Computed values

## GeAsSe (Pnna), hydrogen substituting for selenium
r²SCAN+rVV10 with HSE06 band edges results
remark: this method missed its lab check
E(+/0) - E_VBM: 0.97 eV
donor ionization energy (+/0): 1.30 eV
acceptor ionization energy (0/-): 1.26 eV
E_CBM - E(0/-): 1.01 eV

## reactant complex of the gas-phase abstraction Ru(EtCp)(dmpd) + CH3 → Ru(cyclo[C(CHCH3)CHCHCHCH])(dmpd) + CH4, doublet; dmpd: 2,4-dimethylpentadienyl
PW6B95-D3(BJ)//ωB97X-D3(BJ) results
remark: not checked against measurements
H_rel (298 K, separated reactants as zero): -2.6 kJ mol⁻¹

## bare, distorted (100) surface of cubic TaN, F atom (in C4F6; bonded to C, and to Ta of the surface; one of 2 alike) of reacted octafluorocyclobutane (split into C4F6 (on Ta) and 2 × F (on Ta)), surface coverage 0.65 nm⁻²
r²SCAN on r²SCAN+rVV10 geometries results
remark: the thin slab distorts; the surface is metastable, as it has a lower form; other products may be lower
Bader effective charge of fluorine in the ground state: -0.69 e
Bader charge of F with the core hole (hole charge included): -0.02 e
adsorbate Bader electron gain in the core-hole state (overstates charge transfer): 0.67

## gas-phase reaction GaH2I → GaH + HI
ωB97M(2)//PBE0-D3(BJ) results
remark: not checked against measurements
heat of reaction at 298 K (ΔH, negative if exothermic): 195.8 kJ mol⁻¹

## diamond (C), substitutional palladium impurity
r²SCAN with HSE06 band edges results
remark: such peaks were too low in GaN
emission maximum assuming radiative electron capture by a center of charge +1: 2.51 eV

## NH₃ adlayer/C49-TiSi₂(021) (Si-terminated, a < c < b), 1.36 nm² of surface per periodic cell
rev-vdW-DF2 results
remark: not checked against measurements
ΔE_ads per adsorbate (mean, 0.7 nm^-2, negative = exothermic): -0.76 eV
ΔE_ads per adsorbate (mean, 3.7 nm^-2, negative = exothermic): -0.53 eV
ΔE_ads per adsorbate (mean, 5.9 nm^-2, negative = exothermic): -0.33 eV

## gas-phase reaction e + CuBr → Br⁺ + Cu + 2e
ωB97M-V//ωB97X-D3(BJ) results
remark: not checked against measurements; includes a large, rough spin-orbit shift
thermodynamic threshold energy at 0 K: 14.97 eV

## wurtzite-structure AlN containing 12.5 at.% strontium and 12.5 at.% zirconium relative to total cations, fully relaxed Al₃₆Sr₆Zr₆N₄₈ supercell, one special quasi-random structure
PBEsol results
remark: the same calculation in HSE06 missed its lab check
computed band gap (counting any defect levels): 1.20 eV

## reaction Ru(EtCp)(dmpd)* → Ru(CH3C(CH2)CC(CH2)CH3)(EtCp)* + H* on Ru(10-11), dmpd: 2,4-dimethylpentadienyl
harmonic transition-state theory on RPBE//rev-vdW-DF2 results
log₁₀(k_−1/s⁻¹), reverse step, per site with θ = 1 for each reacting adsorbate, T = 300 °C: -13.0
log₁₀ of the surface reaction probability per collision from the gas phase at 300 °C: -15.2

## bare Ge(100), with buckled dimers (p(2×2)), reaction Hf(NEtMe)4 → Hf(NEtMe)3* + NEtMe* (dissociative adsorption), cell cross-section 1.28 nm² parallel to the surface
r²SCAN+rVV10 results
remark: crowded by its periodic images
d(Hf–Ge) at the TS (bond formed): 2.83 Å
d(N–Ge) at the TS (bond formed): 1.94 Å
transition-state interatomic distance of the Hf–N bond broken in the reaction: 3.17 Å
lower bound on the TS imaginary frequency: 33 cm-1

## La_Hf in the Ti₃AlC(001)/m-HfO₂(001)/Ti₃AlC(001) stack, at interface 1, 2.8 Å from the electrode's outer plane, bonded to 6 O, 7.5×10¹³ per cm²
r²SCAN results
remark: one site in one model; only its sign was checked against measurements
Δφbn (positive if EWF rises): 0.14 eV

## gaseous WCl2, name: tungsten dichloride
ωB97X-D3(BJ) results
remark: a ground state's spin is unsure
Hirshfeld charge on W: 0.38 e
Hirshfeld (stockholder) charge of each Cl atom: -0.19 e
Hirshfeld spin population on the W atom: 3.74
per-atom Cl Hirshfeld spin population: 0.13

## reaction 20 Mo(s) + Mo((CH3)3CN)2Cl2(g) → MoCl2(s) + 8 Mo2C(s) + 2 Mo2N(s) + 9 H2(g)
optB88-vdW//rev-vdW-DF2 results
remark: this method missed its lab check, putting depositions too far uphill
electronic energy change of the reaction, ΔE: -3.32 eV
ΔG_rxn (200 °C, each gas at 1 bar): -9.70 eV
ΔG_rxn (300 °C, each gas at 1 bar): -10.57 eV
ΔG_rxn (400 °C, each gas at 1 bar): -11.48 eV

## indium gallium oxide (amorphous, 2 In per 1 Ga), O atom (bonded to 3 In; 2.55 Å from the defect) at interstitial H (charge -1; as H on metal; nearest metals In at 1.8 Å, In at 2.2 Å, In at 2.5 Å, In at 3.0 Å and In at 3.2 Å)
LAK on r²SCAN geometries results
remark: such values missed their lab check; a learned potential made the glass; usually not the lowest form at this charge; includes a lasting rearrangement of the glass
nuclear quadrupole coupling constant C_Q of ¹⁷O: -4.56 MHz

## amorphous SiO2 with 4.1 OH per nm², reaction O-H* + InMe3 → O-InMe2* + CH4 (InMe3 = trimethylindium), 1.45 nm² cell
ωB97M-V//r²SCAN+rVV10 results
remark: r2SCAN+rVV10 missed its lab check on barriers; one patch of a glass that a learned potential made; the slab has a lower form
barrier height measured from the adsorbed state: 0.44 eV
transition-state energy referenced to the reactants at infinite separation: -0.41 eV

## V_S near the a-HfO₂/1L-WS₂ interface, 1.5 Å into the monolayer WS2 from interface 2, at a site bonded to 3 W, Fermi level at the VBM of monolayer WS2, against orthorhombic S8
HSE06+D3(BJ) results
remark: one site in one model; not checked against measurements
E_form(q = 0): 3.66 eV
E_form(q = -1): 5.19 eV
E_form(q = -2): 7.37 eV